r²SCAN+rVV10 shifted to the HSE06 gap predicts that SbP2O6F2 in P-3 has a refractive index at 589 nm (across c) of 1.75 and a refractive index at 589 nm (along c) of 1.64.
r2SCAN meta-GGA predicts that lithium calcium phosphide (Li4CaP2) in R-3m has a field gradient Vzz (Ca) of -0.61 ×10²¹ V/m², a field gradient's asymmetry (Ca) of 0.00, a quadrupole coupling size (Ca) of 0.602 MHz, a highest NQR line (Ca) of 0.129 MHz, a field gradient Vzz (P) of 1.41 ×10²¹ V/m² and a field gradient's asymmetry (P) of 0.00.